r2SCAN meta-GGA predicts that HfNb14O33 (P-4m2) has a formation enthalpy of -2.83 eV/atom.

r2SCAN meta-GGA gives Co3AlO6 (R3) a formation enthalpy of -1.71 eV/atom.

r2SCAN+U predicts that FeAl2O4 (I4_1/amd) has a formation enthalpy of -2.86 eV/atom. Experiment gives FeAl2O4 (Fd-3m) a formation enthalpy of -470 kcal/mol (298 K).

r2SCAN+rVV10 predicts that Sr2ScVO6 (Fm-3m) has a formation enthalpy of -3.32 eV/atom.